AgTaTeO₆ (space group No. 163) / r2SCAN shifted to the HSE06 gap / calculated energy difference ΔE (absorption onset minus band gap) 0.22 eV / direct absorption onset at α = 10 μm⁻¹ 4.63 eV / linear absorption coefficient (direct transitions, 589 nm) 0.00 per μm / theoretical maximum power conversion efficiency of a 0.5 μm thick solar cell from direct absorption 10.6 %
NiRu₄Ga₅ (space group No. 123) / r2SCAN / K_0 215 GPa